{"formula": "Ti at the coincidence interface of Rh(111) with two sheets of graphene", "case": "one solute atom per 0.81 nm², matched at 13:16 surface cells, rotated by 13.9°, graphene strained by -1.6% and -1.6%", "xc": "r2SCAN+rVV10", "remark": "not checked against measurements; an idealized interface, with no sites tried inside the graphene", "ΔE_seg for the most stable segregation site, bulk Rh substitutional reference (negative = attractive) [eV]": -0.48}
{"formula": "Zn at the Σ9 (221)[1-10] symmetric tilt grain boundary in fcc Rh", "case": "one solute atom per 0.87 nm²", "xc": "RPBE", "remark": "the same calculation in r2SCAN missed its lab check", "ΔE_seg for the most stable segregation site, bulk Rh substitutional reference (negative = attractive) [eV]": -0.11}
{"formula": "Ag at the coincidence heterointerface of Rh(111) on Si-terminated 3C-SiC(111)", "case": "1 solute per 0.75 nm², 4:3 surface unit cell match, twist angle 30°, SiC strain 0.7% and 0.7%", "xc": "DFT-PBEsol", "remark": "not checked against measurements; an idealized interface, with no sites tried inside the SiC", "ΔE_seg for the most stable segregation site, bulk Rh substitutional reference (negative = attractive) [eV]": -0.35}
{"formula": "interfacial Mo at coincident Rh(111)/w-AlN(000-1) (N-terminated)", "case": "1 solute per 0.75 nm², 4:3 surface unit cell match, twist angle 30°, AlN strain -0.1% and -0.1%", "xc": "DFT-PBEsol", "remark": "not checked against measurements; an idealized interface, with no sites tried inside the AlN", "ΔE_seg for the most stable segregation site, bulk Rh substitutional reference (negative = attractive) [eV]": -0.25}
{"formula": "Ag at the Rh/β-Si3N4 coincidence phase boundary, (111) plane of Rh against (0001) plane of β-Si3N4", "case": "1 solute per 1.56 nm², 25:3 surface unit cell match, twist angle 30°, Si3N4 strain 2% and 2%", "xc": "DFT-PBEsol", "remark": "not checked against measurements; an idealized interface, with no sites tried inside the Si3N4", "ΔE_seg for the most stable segregation site, bulk Rh substitutional reference (negative = attractive) [eV]": -0.98}
{"formula": "Ni at the coincidence interface of Rh(111) with N-terminated WC-type TaN(0001)", "case": "one solute atom per 1.00 nm², matched at 16:13 surface cells, rotated by 13.9°, TaN strained by 1.5% and 1.5%", "xc": "DFT (r2SCAN)", "remark": "not checked against measurements; an idealized interface, with no sites tried inside the TaN", "ΔE_seg for the most stable segregation site, bulk Rh substitutional reference (negative = attractive) [eV]": -0.44}
{"formula": "Cr segregant at the Ti-terminated Rh(111)/TiN(111) coincidence interface", "case": "1 solute per 1.00 nm², 16:13 surface unit cell match, twist angle 13.9°, TiN strain -0.4% and -0.4%", "xc": "RPBE", "remark": "not checked against measurements; an idealized interface, with no sites tried inside the TiN", "ΔE_seg for the most stable segregation site, bulk Rh substitutional reference (negative = attractive) [eV]": 0.13}